compound  case  theory  remark  result
H-covered Ge(111)  reaction SnH4(g) + H* → SnH3* + H2(g) (exchange with a surface group; the two bonds swap partners) at a surface Ge atom, 1.25 nm² cell  HSE06-D3(BJ)//r2SCAN+rVV10 with a ωB97M-V cluster correction  not checked against measurements; other bonds change too; the product isn't quite the equation's  E_b,rev referenced to the adsorbed products 1.66 eV
F/Si(100)-(2×1) with F-Si-Si-F dimers  etch step (*Si)CF3 → *SiF + CF2(g) (CF2 leaving; once the site has reacted with 2 F2; C in place of the reacting Si atom), in-plane cell area of 1.18 nm²  HSE06-D3(BJ)//r2SCAN+rVV10 with a ωB97M-V cluster correction  r2SCAN+rVV10 missed its lab check on barriers; a lower path may exist; may include the relief of strain in an etched pit; other bonds change too; the saddle covers only part of the step  backward barrier from a reaction intermediate 1.47 eV
β-Si₃N₄(0001) (NH₂: 6.0 nm⁻², NH: 6.0 nm⁻²)  etch step (*N)2(*NH)Zr(NH2) + HCl(g) → (*N)2(*NH)ZrCl + NH3(g) (HCl replacing NH2; Zr in place of the reacting Si atom; the site also has a dative bond to *NH), in-plane cell area of 1.50 nm²  rev-vdW-DF2//r2SCAN+rVV10  r2SCAN+rVV10 missed its lab check on barriers; a barrierless path may exist; a higher saddle may lie on the way; the saddle covers only a later part of the step; the saddle covers only part of the step; the saddle may be that of another motion  reverse activation barrier with respect to the adsorbed final state 0.26 eV
GaN(0001), with three F for every four top Ga atoms  etch step *GaF2 + *N + HF(g) + HF(g) → *GaF2-F + *N-H + HF(g) (HF splitting its H-F bond over GaF2 and N, with a second HF as the proton's relay), cell area 1.05 nm²  ωB97M-V//r2SCAN+rVV10  not checked against measurements; a barrierless path may exist; a higher saddle may lie on the way; other bonds change too; the polar slab has an unscreened field; the product isn't quite the equation's; the saddle covers only a later part of the step; the saddle covers only part of the step  reverse barrier height referenced to the adsorbed products 0.89 eV
near-interface regular oxygen atom, a-SiO₂ on a-InGaZnO₄  1.5 Å into the amorphous SiO2 from interface 2, total charge +1, reaction: among the atoms of O-H, a step that breaks Ga-O, Zn-O, Zn-O and O-H and forms Ga-O and O-H  HSE06  one path at one site in one model; a more direct path may be much lower; an end point may not be fully relaxed; more than one step, with one saddle converged; not checked against measurements  reverse barrier 1.03 eV
a Si dangling bond (backed by three C) near the interface of SiO2 on 4H-SiC(11-20)  0.8 Å into the 4H-SiC from interface 2, total charge +1, reaction: Si-H → bare Si + H in a nearby bond  r2SCAN  one path at one site in one model; the same calculation in HSE06 missed its lab check  reverse barrier 0.33 eV
host Si-O bond close to the interface of an amorphous La₂O₃ film on amorphous SiO₂  2.7 Å into the amorphous SiO2 from interface 1, total charge 0, reaction: Si-O + a free H atom → Si• + H-O  HISS  one path at one site in one model; an end point may not be fully relaxed; may include a change elsewhere in the stack; more than one step, with one saddle converged; the path dips below its end; not checked against measurements  reverse barrier 0.28 eV
aminated monoclinic HfO₂(001) with bridging NH₂ and OH densities of 3.8 and 3.8 nm⁻²  etch step *Hf + *OH + HI(g) → *Hf-I + H2O(g) (HI turning OH into H2O), cell area 1.06 nm²  RPBE//r2SCAN+rVV10  not checked against measurements; other bonds change too; the surface is metastable, as it has a lower form  reverse barrier height referenced to the adsorbed products 0.90 eV; overall activation energy with desorption included, taken as the largest climb from any state to a later one 1.25 eV
near-interface regular oxygen atom, a-Al₂O₃ on a-InGaZn₄O₇  6.7 Å into the amorphous InGaZn4O7 from interface 2, total charge +1, reaction: O-H → H on another O, sought towards the channel's middle  HSE06  one path at one site in one model; the products have a lower arrangement; not checked against measurements  reverse barrier 0.55 eV; reaction energy 0.25 eV
clean MgO(100) surface  etch step *OH + *OH → *O + H2O(g) (H2O forming from OH and a neighbouring OH; once the site has reacted with 2 HBr), in-plane cell area of 1.41 nm²  RPBE//r2SCAN+rVV10  not checked against measurements; a higher saddle may lie on the way; the initial surface may have a lower form; the saddle covers only a later part of the step; the saddle covers only part of the step  reverse activation barrier with respect to the adsorbed final state 0.87 eV
an O vacancy near the interface of amorphous HfO2 on amorphous InGaZnO4  6.7 Å into the amorphous InGaZnO4 from interface 2, total charge 0, reaction: the O vacancy + H2 → 2 H on its cations  RPBE  one path at one site in one model; may include a change elsewhere in the stack; the products have a lower arrangement; not checked against measurements  reverse barrier 0.89 eV
host Zn-O bond close to the interface of an amorphous HfO₂ film on amorphous InGaZn₄O₇  0.2 Å into the amorphous HfO2 from interface 1, total charge 0, reaction: Zn-O + H2 → Zn-H + H-O  r2SCAN+rVV10  one path at one site in one model; an end point may not be fully relaxed; not checked against measurements  reverse barrier 0.99 eV
a Ge dangling bond (backed by two Ge and one Si) near the interface of SiO2 on relaxed Si0.25Ge0.75(001)  0.5 Å into the Si0.25Ge0.75 from interface 2, total charge 0, reaction: Ge-H → bare Ge + H in a nearby bond  RPBE  one path at one site in one model; the products have a lower arrangement; the same calculation in HSE06 missed its lab check  reverse barrier 0.68 eV; reaction energy 1.37 eV
silicon dangling bond with two O back-bonds and one Si back-bond near the SiO₂/Si(001) interface (model no. 2)  0.9 Å into the amorphous SiO2 from interface 1, total charge 0, reaction: Si• + H2O → Si-OH + H  HISS  one path at one site in one model; the bonds that change differ from those named; not checked against measurements  reverse barrier 0.85 eV
F-covered Ta(110) (3.3 F atoms per nm² on the terrace)  etch step *TaOF2 + *F → TaOF3(g) (the Ta is an adatom, and takes F from the terrace), cell area 1.23 nm²  RPBE//r2SCAN+rVV10  not checked against measurements  reverse barrier height referenced to the adsorbed products 0.21 eV
near-interface C dangling bond with three Si back-bonds at Al₂O₃/4H-SiC(0001)  0.9 Å into the 4H-SiC from interface 2, the C face, (000-1), of 4H-SiC against Al2O3, total charge 0, reaction: C• + H2 → C-H + H  r2SCAN  one path at one site in one model; the released atom ends up bonded, not free; the products have a lower arrangement; the same calculation in HSE06 missed its lab check  reverse barrier 0.29 eV